Computed values

VZn<sub>2</sub>Ge (vanadium zinc germanide) (space group P4/mmm, No. 123) | DFT-LDA | calculated band gap E<sub>g</sub> 0.00 eV
W4Se3Te5 (space group P3m1), +1.6% biaxial strain in the (0001) plane | HSE06@PBE | calculated band gap E<sub>g</sub> 0.98 eV
NbMoS<sub>3</sub> (niobium molybdenum sulfide) (space group P2<sub>1</sub>/m, No. 11), +0.75% shear, axes [001] and [010] | r²SCAN | calculated band gap E<sub>g</sub> 0.00 eV
lead monoxide (space group Pmn2<sub>1</sub>, No. 31), +1.6% biaxial strain parallel to (010), zero out-of-plane strain | PBE0@PBE (remark: doubtful: the step to a band edge, which was taken from another method's bands, may not hold here) | calculated band gap E<sub>g</sub> 3.32 eV [observed: unstrained PbO (α-PbO litharge, tetragonal, P4/nmm): band gap = 1.92 eV]
SiC<sub>3</sub> (space group P-4m2, No. 115) | HSE | calculated band gap E<sub>g</sub> 2.26 eV
PbSrHfZrO<sub>6</sub> (space group F-43m, No. 216), using the BaSrHfZrO<sub>6</sub> cell parameters | HSE06@PBE | calculated band gap E<sub>g</sub> 4.53 eV
51R-silicon carbide | GGA-PBE | calculated band gap E<sub>g</sub> 1.99 eV [observed: SiC (4H, P63mc): band gap = 3.26 eV (below 5 K)]
YGa2BN4 (space group P3m1), on the lattice of ScGa2BN4 | GW (G₀W₀@PBE) | calculated band gap E<sub>g</sub> 2.75 eV
Pb2ZrTiO6 (space group I4mm) | revTPSS | calculated band gap E<sub>g</sub> 2.22 eV
InGaZnO4 (space group R3m), -3.6% uniaxial strain along [0001] | BLYP | calculated band gap E<sub>g</sub> 1.01 eV [observed: unstrained InGaZnO4 (R-3m): band gap = 3.5 eV (single crystal)]
LiC (space group Immm), -2% biaxial strain in the (001) plane | HSE06@PBE | calculated band gap E<sub>g</sub> 4.49 eV
KBiHf2O6 (space group Amm2), +4.5% biaxial strain in the (001) plane | GGA-PBEsol | calculated band gap E<sub>g</sub> 3.01 eV
Ta<sub>2</sub>Nb<sub>2</sub>CN<sub>3</sub> (space group Cm, No. 8), +1.5% [100] uniaxial strain | r²SCAN | calculated band gap E<sub>g</sub> 0.00 eV
Rb<sub>2</sub>InCuCl<sub>6</sub> (rubidium indium copper chloride) (space group Fm-3m, No. 225) | r²SCAN (remark: doubtful: so small a gap may close between the k-points) | calculated band gap E<sub>g</sub> 0.05 eV
Ta2NbW2C5 (space group C2/m), -0.75% uniaxial strain along [001] | GGA-PBEsol | calculated band gap E<sub>g</sub> 0.00 eV
Hg<sub>2</sub>SeTe (space group R3m, No. 160) | PBE+D3 | calculated band gap E<sub>g</sub> 0.00 eV